Calculated properties

| Formula | Space group | Method | Result |
|---|---|---|---|
| Zr3NiAu2Al3 | P-62m, no. 189 | DFT (r2SCAN) | elastic constant (C11) 222 GPa; elastic constant (C12) 96.3 GPa; elastic constant (C13) 119 GPa; elastic constant (C33) 199 GPa; elastic constant (C44) 104 GPa |
| CoCO3 | Cmcm, no. 63 | r²SCAN+U | bulk over shear modulus 2.73; longitudinal sound speed 6.63 km/s; transverse sound speed 3.29 km/s; mean sound speed 3.69 km/s; Debye temperature 514 K; minimum lattice thermal conductivity 1.6 W/(m K) |
| Na2MnPd2O6 | C2/m, no. 12 | r²SCAN+U | distance to the next valence band of its spin 0.32 eV |
| Tl3Mg2VF9 | P-3m1, no. 164 | r²SCAN+U | electrons per atom (filled shells, Tl 6s) 1.9; band centre from the valence band top (filled shells, Tl 6s) -4.43 eV; electrons per atom (filled shells, Tl 6p) 0.5; band centre from the valence band top (filled shells, Tl 6p) -6.07 eV; electrons per atom (filled shells, V 3d) 3.4; band centre from the valence band top (filled shells, V 3d) -0.66 eV |
| Fe2IrPd | P4/mmm, no. 123 | DFT (r2SCAN) | largest spin moment within a sphere 3.29 μB |
| MnFe3Nb8O24 | P1 | r²SCAN+U shifted to the HSE06 gap | refractive index at 589 nm (along b) 2.35; refractive index at 589 nm (nearly perpendicular to the bc plane) 2.46; refractive index at 589 nm (at 5° from c) 2.49 |
| Sc5Ni2Ge | I4/mcm, no. 140 | DFT (r2SCAN) | mean Bader charge (Sc) 1.34 e; mean Bader charge (Ni) -2.05 e; mean Bader charge (Ge) -2.42 e |
| C12H8Cl2CoN4S2 | P-1, no. 2 | r²SCAN+rVV10 | elastic constant (C44) 5.4 GPa; elastic constant (C55) 7.1 GPa; elastic constant (C66) 9.5 GPa; elastic constant (C14) -0.5 GPa; elastic constant (C15) 0.4 GPa; elastic constant (C16) -3.5 GPa |
| Na2SnGeP2 | P3m1, no. 156 | r²SCAN+rVV10 | volume 23 Å³/atom |
| Zr2WGe2 | P4/mbm, no. 127 | DFT (r2SCAN) | formation energy -0.6 eV/atom |
| C12H32Br2CuO10 | P-1, no. 2 | r²SCAN+rVV10 | electron density of states mass 6.4 m_e; effective density of conduction states at 300 K 4e+20 per cm³; distance to the next conduction band of its spin 3.61 eV; distance to the conduction bottom of the other spin 3.58 eV; hole mass 6.9 m_e; hole density of states mass 6.0 m_e |
| ZrPt6Sn | P4/mmm | hybrid DFT (HSE06) | theoretical band gap 0.0 eV |